Compound; Symmetry; System; Theory; Average DOS within approximately ±0.4 eV of the Fermi level [states/eV per atom]
Pt4SrB; P6/mmm; Ir_Pt (6-fold site), 1 of 24 replaced; HSE06; 0.390